CrVO4-type indium phosphate (space group Cmcm) (gap: HSE06, wavelength: 589, thickness: 500) was studied in r2SCAN with independent particles and HSE06's gap, where absorption reaches 1 per μm (remark: by direct transitions alone, 1.74 eV above the indirect gap), where its photon energy at which absorption reaches 1 per μm equals 6.20 eV.